First-principles data

Within PBEsol ΔSCF on r2SCAN+rVV10 geometries, a C atom (bonded to 3 H and C) of intact adsorbed acetic acid on dehydrated amorphous SiO2 with strained, exposed Si sites and 1.4 free OH/nm² (adsorbed at a surface density of 0.69 × 10¹⁴ per cm²) (remark: not checked against measurements; one small patch, and a learned potential made the glass; the surface is metastable, as it has a lower form; at best metastable, as a reacted form is lower) is found to have a C 1s core-electron binding energy shift (ΔCEBE) relative to C bound to 3 H and C in an isolated AcOH molecule of 0.75 eV.
A C atom (bonded to H, 2 C and Ru, and to Ru of the surface; one of 2 alike) of intact adsorbed RuCp2 on Ru(0001) (clean surface) (adsorbed at a surface density of 0.99 × 10¹⁴ per cm²) was studied in RPBE ΔSCF on r2SCAN+rVV10 geometries (remark: not checked against measurements; partly dissociated, with a bond stretched by over 18%; at best metastable, as a reacted form is lower), where its C 1s XPS chemical shift vs. C bonded to H, 2 C and Ru in RuCp2 vapor with the work function of the adsorbate-free surface added equals -0.58 eV.